Computed values

rVV10 gives W2S (P4/nmm) a calculated energy band gap of 0.00 eV.

HSE06 gives SrPb₂SnTe₄ (P2/m) a calculated energy band gap of 0.99 eV.

B1WC predicts that AgH₄MoNSe₄ (I-4) (fixed AgH₄MoNS₄ cell) has a calculated energy band gap of 1.65 eV.

r2SCAN50 gives BiSeBr (bismuth selenobromide) (P6₃mc) a calculated energy band gap of 3.79 eV. As measured, BiSeBr (Pnma) has an optical gap of 1.54 eV (light polarised E perpendicular to c).